{"formula": "CaYTi2O6", "sg": "No. 7", "xc": "r²SCAN+U", "average QTAIM charge of Ca [e]": 1.59, "average QTAIM charge of Y [e]": 2.23, "average QTAIM charge of Ti [e]": 2.21, "average QTAIM charge of O [e]": -1.37}
{"formula": "La5CoSn2", "sg": "No. 55", "xc": "r2SCAN meta-GGA", "formation energy from the elements [eV per atom]": -0.59}